DFT results

LDA run on an antiparallel bilayer of Bi2Se3 on InSe in AbbA AcBaC stacking, sites lettered from the bottom, anions in capitals, strained to a common lattice (remark: not checked against measurements) finished: energy relative to AbbA BaCbA stacking = 80.67 meV per unit cell, interlayer spacing between the facing atomic planes = 3.544 Å, electrostatic potential step (vacuum above minus below) = -64.5 mV